amorphous SiO2 with a surface OH density of 4.1 nm⁻², C atom (in a molecule with no bond to the surface; bonded to 2 H, C and S) of intact adsorbed BuSH, adsorbed at a surface density of 0.69 × 10¹⁴ per cm² by r²SCAN+rVV10 (remark: one small patch, and a learned potential made the glass; the surface is metastable, as it has a lower form) => C–H bond length 1.09 Å, bond distance R(C–C) 1.52 Å, C–S bond length 1.82 Å, height above the topmost non-hydrogen atom of the adsorbate-free surface -0.2 Å
gaseous diisopropylzinc (Zn(iPr)2), C atom (bonded to H, 2 C and Zn; one of 2 alike), molecule in isolation by r²SCAN+rVV10 => C–H bond length 1.10 Å, bond distance R(C–C) 1.53 Å, C–Zn bond length 1.94 Å
gaseous 1-ethylcyclopentadiene (EtCpH), C atom (bonded to H and 2 C; C-C 1.35 to 1.50 Å), molecule in isolation by r²SCAN+rVV10 => C–H bond length 1.08 Å
bare W(110), C atom (bonded to H, N and C, and to 2 W of the surface) of intact adsorbed pyridine, coverage 0.88 per nm² by r²SCAN+rVV10 => C–H bond length 1.12 Å, C–N bond length 1.41 Å, bond distance R(C–C) 1.46 Å, minimum adsorbate–substrate bond length d(C–W) 2.42 Å, max. C-W bond length (adsorbate-substrate) 2.55 Å, height above the topmost non-hydrogen atom of the adsorbate-free surface 1.9 Å
chlorine-passivated Si(100)-2×1 surface with a single Cl on every dimer atom, C atom (in C2H4O; bonded to H, O and C, and to Si of the surface) of reacted MeCHO (inserted into a surface Si-Si bond), adsorbed at a surface density of 0.85 × 10¹⁴ per cm² by r²SCAN+rVV10 (remark: other products may be lower) => C–H bond length 1.10 Å, C–O bond length 1.44 Å, bond distance R(C–C) 1.51 Å, C–Si(surf) bond length 1.89 Å, height above the topmost non-hydrogen atom of the adsorbate-free surface -0.5 Å
gaseous N,N'-dimethyl-2,4-pentanediimine (enamine) (Hnacnac), C atom (bonded to 3 H and C; C-C 1.51 Å), molecule in isolation by r²SCAN+rVV10 => C–H bond length 1.09 Å
bare monoclinic-phase HfO2 (-111) substrate, C atom (in C4H12NSi; bonded to 3 H and Si; one of 2 alike) of reacted SiMe2(NMe2)2 (split into C4H12NSi (on Hf and O) and C2H6N (on Hf)), adsorbed at a surface density of 0.76 × 10¹⁴ per cm² by r²SCAN+rVV10 (remark: other products may be lower) => C–H bond length 1.09 Å, C–Si bond length 1.85 Å, height above the topmost non-hydrogen atom of the adsorbate-free surface 2.9 Å
Mo(110) with half a monolayer of O adsorbed at three-fold hollows in a (2×1) pattern, C atom (in C6H13S; bonded to 3 H and C) of reacted HexSH (split into C6H13S (on Mo) and H (on Mo)), adsorbed at a surface density of 0.89 × 10¹⁴ per cm² by r²SCAN+rVV10 (remark: other products may be lower) => C–H bond length 1.09 Å, bond distance R(C–C) 1.52 Å, height above the topmost non-hydrogen atom of the adsorbate-free surface 2.9 Å